Computed values

Q: What does r²SCAN give for an ordered alloy with Ca on 1 of 16 Mo sites in Mo in Im-3m (neutral Mo15Ca cell of symmetry Pm-3m) (remark: good to about 1 Å³)?
A: The volume change per Ca atom (from the pure host) is 5.5 Å³.